DFT results

At the r²SCAN level, FeC6N6H8O2 (C2/m) shows a largest spin moment on one atom of 3.674 μB.

At the B3PW91 level, the Si_As defect in Ca3AsP2 (No. 189) (sublattice concentration 1/6) shows a largest spin moment on one atom of 0.113 μB.

According to LDA+U+SOC, UO2Br (No. 63) has a largest spin moment on one atom of 0.769 μB and a largest orbital moment on one atom, in size of 1.735 μB.

According to r²SCAN, BaCo2P2O8 (No. 147) has a largest spin moment on one atom of 2.540 μB.

According to PBEsol, the Re_Ge defect in scheelite ZrGeO4 (sublattice concentration 1/8) (remark: doubtful: two programs disagree under PBEsol) has a largest spin moment on one atom of 0.469 μB.

At the PBEsol level, BaV2F6(11-20) surface (No. 162) (5.5 Å thick layer) (remark: not the ground state) shows a largest spin moment on one atom of 2.167 μB.

According to PBEsol, the P_Te defect in Sr2OTe (No. 129) (sublattice concentration 1/8) (remark: doubtful: differences from other cells or methods may come from unequal k-meshes, smearings or other settings) has a largest spin moment on one atom of 0.577 μB.

At the HSEsol level, RbGdTe4 (No. 125) shows a largest spin moment on one atom of 7.098 μB.

At the HSE06 level, the Cr_Si defect in Mg2SiO4 (No. 36) (sublattice concentration 1/6) (remark: doubtful: two programs disagree under PBEsol) shows a largest spin moment on one atom of 1.760 μB.

According to r²SCAN, Mo5WFe2S8 (No. 1) has a largest spin moment on one atom of 3.365 μB and an energy of mixing from Mo3FeS4 and W3FeS4 in the P-1 structure of -3.4 meV/atom.

At the PBEsol+U level, CrBr2(001) surface (No. 136) (3.7 Å thick layer) shows a largest spin moment on one atom of 3.751 μB.

According to HSE06, V3S4 (No. 12) has a largest spin moment on one atom of 1.986 μB.